DFT results

surface dissociation step AlHCl* + * → AlCl* + H* on Al/Rh-terminated RhAl(110) by rev-vdW-DF2 (remark: this method missed its lab check; a bond is so stretched that an adsorbate may be little more than its pieces) => activation barrier relative to the adsorbed reactant 0.01 eV
otherwise clean Ge(001)-2×1 under +1.5% in-plane strain, reaction H* + H* → H2(g) (recombinative desorption) at neighbouring atoms of two dimers in one row (Ge-H and Ge-H), surface supercell of 2.64 nm² by transition-state theory on HSE06-D3(BJ)//r²SCAN+rVV10 (remark: r2SCAN+rVV10 missed its lab check on barriers) => log k (base 10, s⁻¹), 300 °C -0.5, log k (base 10, s⁻¹), 400 °C 1.6, log k (base 10, s⁻¹), 500 °C 3.1
N on O's site in amorphous In-Ga-Zn oxide (In:Ga:Zn = 2:1:2), at an O site originally bonded to Ga at 1.90 Å, In at 2.04 Å, In at 2.11 Å, Fermi level at the conduction band minimum, against ½N2 and ½O2 by HISS (remark: a learned potential made the glass; not checked against measurements, and a related check on crystals missed; one site in one model) => E_f (q = +1) 6.02 eV, E_f (q = -1) 3.25 eV
a-In–Ga–Zn–O with cation ratio In:Ga:Zn = 2:1:1, Ga atom (neighbours O at 1.82, 1.88 and 1.88 Å; H at 1.64 Å; nearest metal Zn at 3.06 Å; 1.64 Å from the defect) at an O vacancy holding one H (charge +1; as H on metal; the missing O was bonded to 1 In, 1 Ga and 1 Zn; nearest metals Ga at 1.7 Å, Zn at 2.1 Å, In at 2.1 Å, In at 3.6 Å and In at 3.8 Å) by LAK ΔSCF on r²SCAN geometries (remark: not checked against measurements; a learned potential made the glass; without the cell's charged background, about 0.2 eV higher per unit of positive charge) => ΔEB(Ga 2p) with respect to the pristine-film Ga average 0.19 eV
gas-phase reaction ZnHI → Zn + HI by r²SCAN-D4//PBE0-D3(BJ) (remark: not checked against measurements) => enthalpy of activation at 298 K (one step) 240.7 kJ mol⁻¹
a-Si2N2O, reaction Si-O + H2O → Si-OH + H-O of one molecule with one Si-O bond, at a typical Si–O–Si linkage of 122°, breaking bond 1.61 Å, target Si bonded to 3 O and 1 N, leaving O to 2 Si by transition-state theory on r²SCAN+rVV10 (remark: not checked against measurements; a learned potential made the glass; the attacked bond doesn't fully break; no tunnelling or back reaction) => base-10 logarithm of the ZPE-inclusive rate prefactor in s⁻¹ at 900 °C 13.0
vacancy-compensated 12.5 cation% Y-doped HfO2 in the polar Pca21 structure (3.12% of O sites vacant, dopants grouped on neighbouring cation sites), unstressed Hf28Y4O62 supercell, single-domain, long axis labelled 1, positive 3 along the polarization relative to the fluorite parent phase by HSE06 (remark: not checked against measurements) => piezoelectric stress coefficient e31 0.11 C m⁻², piezoelectric stress coefficient e32 -0.96 C m⁻², piezoelectric stress coefficient e15 0.19 C m⁻², piezoelectric stress coefficient e24 0.75 C m⁻²
gaseous MgBr(NH2)⁺, doublet, cation of: amidobromomagnesium by ωB97X-D3(BJ) => q_Hirshfeld(Mg) 0.86 e, q_Hirshfeld(Br) -0.22 e, Hirshfeld charge on the NH2 ligand 0.36 e, Mg Hirshfeld spin population 0.04, Br Hirshfeld spin population 0.00, spin population of the amido fragment from Hirshfeld analysis 0.96